Computed values

Calculations on IrAgCu₂Al₄ (Cmm2) with DFT-r2SCAN yield a density of 7.962 g/cm³, a mean distance to the nearest neighbour of 2.582 Å, a lattice constant a of 5.382 Å, a lattice constant b of 7.801 Å, a lattice constant c of 5.316 Å and a mean distance from the Ag site to its 14 nearest neighbours of 2.838 Å.